First-principles data

| Crystal | Case | Theory | Remark | Difference in mean electrostatic potential at the atomic sites (layer 2 minus layer 1, counted from the bottom) [mV] | Difference in mean electrostatic potential at the atomic sites (layer 3 minus layer 2, counted from the bottom) [mV] | Difference in mean electrostatic potential at the atomic sites (layer 4 minus layer 3, counted from the bottom) [mV] | Difference in mean electrostatic potential at the atomic sites (layer 5 minus layer 4, counted from the bottom) [mV] |
|---|---|---|---|---|---|---|---|
| a 5-layer stack of H-MoTe2 in AbA BcB CaC AbA CaC stacking | sites lettered from the bottom, anions in capitals | rev-vdW-DF2 with spin-orbit coupling | not checked against measurements | -49.6 | -59.7 | -54.9 | 45.0 |